Compound; Space group; Case; Method; Mean isomer shift against Ir metal [mm/s]
TiWIr6; P4/mmm, #123; 193Ir Mössbauer effect; r²SCAN; 0.54
Cr2MnIr9; P-1, #2; 193Ir Mössbauer effect; r²SCAN; 0.43
GaIr2O6; P321, #150; 193Ir Mössbauer effect; r²SCAN; -0.79
Hf6VIr5; Cmmm; 193Ir Mössbauer spectrum; r²SCAN; 1.40
Ir3Te4Se2; C2/m, #12; 193Ir Mössbauer effect; r²SCAN; -0.68
Zr2Ir2SbAs; Pm, #6; 193Ir Mössbauer effect; r²SCAN; 0.30
IrTe2; C2/m, #12; 193Ir Mössbauer effect; r²SCAN; -0.68
Y2Ir3Al5; Cmc21, #36; 193Ir Mössbauer effect; r²SCAN; 1.38